Simulation summary

According to r2SCAN molecular dynamics, one impact of a neutral 8 eV He atom on clean (100)-oriented tungsten surface (incidence along the surface normal, impact parameters of 1.16 Å and 1.63 Å with respect to two first-layer W atoms, surface temperature 0 K, depth counted downward from the top host atom) (remark: one trajectory, not a mean) has a shortest projectile–atom distance in the 0.7 fs snapshot of 3.52 Å, a shortest projectile–atom distance in the 4 fs snapshot of 2.92 Å, a shortest projectile–atom distance in the 7.4 fs snapshot of 2.33 Å, a shortest projectile–atom distance in the 10.9 fs snapshot of 1.80 Å, a shortest projectile–atom distance in the 15.9 fs snapshot of 1.42 Å and a shortest projectile–atom distance in the 21.1 fs snapshot of 1.35 Å.